NiGe(010)/Ge(001) contact with Se dopant atoms on interfacial Ge sites, areal density 1.55 × 10¹⁴ cm⁻² by HSE (remark: a coarse k-mesh; an idealized interface; the same calculation in r2SCAN failed its lab check) -> shift of the electron barrier (doped less clean) -0.02 eV
lanthanum impurity on the Ti site at the C49 TiSi$_2$(021)/Si(110) interface, areal density 0.6 × 10¹⁴ cm⁻² by r²SCAN (remark: an idealized interface; this method failed its lab check) -> shift of the electron barrier (doped less clean) -0.02 eV
Sn in place of Si at the interface of CoSi2(110) on Si(110), 0.8×10¹⁴ per cm² by r²SCAN (remark: an idealized interface; this method failed its lab check) -> shift of the electron barrier (doped less clean) -0.02 eV
TiGe$_2$(010)/Ge(001) contact with B dopant atoms on interfacial Ge sites, areal density 1.24 × 10¹⁴ cm⁻² by HSE (remark: another sort of site lies lower; an idealized interface; the same calculation in r2SCAN failed its lab check) -> shift of the electron barrier (doped less clean) -0.02 eV